Simulation summary

Calculations on FeCoNi2B2 (space group Fmm2, no. 42) (+2.4% strain applied along the [010] axis) with SevenNet-l3i5 (machine-learned potential) yield an elastic strain energy of 4.566 meV atom⁻¹ and a uniaxial tensile stress (negative in compression) of 6.724 GPa. With PET-MAD-S 1.6 (machine-learned potential), we obtain for Sc2Zr2Al3 (space group P6/mmm) a mean atomic volume of 20.1 Å³ per atom. Calculations on gallium oxide (Ga2O3) (space group R-3, no. 148) with HSE06@PBE yield a calculated smallest valence-to-conduction band gap at the same k-point of 4.583 eV. In experiments on Ga2O3 (β, C2/m), the smallest direct gap is 4.9 eV (ARPES). With GGA-PBE, we obtain for Sr2Pd5Cd5 (space group P-6m2, no. 187) a unit-cell parameter a of 5.749 Å, a lattice parameter c of 9.252 Å, a ρ of 7.960 g cm⁻³ and an avg. NN distance rNN of 2.884 Å. Calculations on TaVN2 (space group Imm2, no. 44) with r²SCAN yield a ρ of 11.05 g cm⁻³, an avg. NN distance rNN of 2.134 Å, a unit-cell parameter a of 2.866 Å, a lattice parameter b of 5.536 Å, a lattice parameter c of 4.926 Å and an average distance from the V site to its 6 nearest neighbors of 2.149 Å. Calculations on Li2MnV3O8 (space group R3m, no. 160) with GGA-PBE yield a ΔHf of -2.22 eV per atom. With GGA-PBE, we obtain for ZrAl2Ge (space group Pmm2, no. 25) a ΔHf of -0.27 eV per atom. Calculations on TaNbO5 (space group P1) (P1 order with 33% unlike pairs) with HSE (remark: doubtful: the cells may differ in a second way, such as a distortion that only some of them made, so their differences needn't come from the stated change) yield a calculated E_gap of 3.74 eV. Calculations on Nb4S3Se5 (space group P3m1) (+1.5% biaxial strain in the (0001) plane) with PBE+D3(BJ) yield a unit-cell parameter a of 3.428 Å, a lattice parameter c of 23.79 Å, a ρ of 5.916 g cm⁻³, an avg. NN distance rNN of 2.539 Å, a smallest first-neighbour distance of niobium of 2.474 Å and a maximum first-shell bond length around niobium of 2.614 Å. Calculations on CoFe4 (space group P-1, no. 2) (in the CoCu4 lattice) with GGA-PBEsol (remark: doubtful) yield an avg. NN distance rNN of 2.472 Å and an average distance from the Fe site to its 12 nearest neighbors of 2.509 Å. Calculations on MnFeCo3Ni3 (space group P4mm, no. 99) with r²SCAN yield a magnetization M of 1.75 μ_B/atom. With GGA-PBE, we obtain for zirconium monosilicide (ZrSi) (space group Cmmm, no. 65) a wavenumber of the lowest-lying optical phonon at the Brillouin zone centre (negative if imaginary) of 107.1 cm⁻¹.